The Ga vacancy complexed with the H interstitial in hexagonal GaN (charge 0, spin 1, about Cs symmetry, nucleus: Ga with 4 N at 1.93 to 1.95 Å, 1.93 Å from the atom with the most spin, mean of 2 alike, the higher in isotropic coupling's size of 2 such) was studied in DD-PBE0 on HSE06 geometries, where its nuclear quadrupole coupling constant (NQCC) of gallium-69 equals 11.1 MHz and its ∫(ρ↑ − ρ↓) dV over the atom's Voronoi cell equals -0.004 electrons.